Computed values

According to PET-OMat-S (machine-learned potential), FePtPdNi (space group Pmmm) (at 4 GPa) has an atomic volume of 12.9 Å³ per atom.
According to DFT-PBEsol, TiTaO4 (space group P-421m) (-1.5% biaxial strain in the (001) plane) has an atomic volume of 11.0 Å³ per atom.